CsTlGa2Br8 (space group R-3, rhombohedral) by r²SCAN+rVV10 -> electron effective mass m* 0.55 m₀
C10H12O3N2 (space group P1) by r²SCAN+rVV10 -> electron effective mass m* 3.00 m₀
C2H5N4O3PZn (space group C2/c) by r²SCAN+rVV10 -> electron effective mass m* 5.90 m₀
LuYCr2O8 (space group F222, orthorhombic) by r²SCAN+U -> electron effective mass m* 4.00 m₀
Li2BaGeTe4 (space group I-42m) by r²SCAN+rVV10 -> electron effective mass m* 0.32 m₀
AgSc5Se8 (space group F-43m) by r²SCAN+rVV10 -> electron effective mass m* 0.76 m₀
Tl2Nb6VCl18 (space group R-3) by r²SCAN+U -> electron effective mass m* 20.00 m₀
LiBiGe2O6 (space group C2/c) by r²SCAN -> electron effective mass m* 1.00 m₀